SnSi5C4Ge2 in R3 by DFT (r2SCAN) => mean electron mass 0.37 m_e
K2SeBr6 in Fm-3m, +1% uniaxial strain along [110], other dimensions held by DFT (r2SCAN) (remark: doubtful) => mean electron mass 0.37 m_e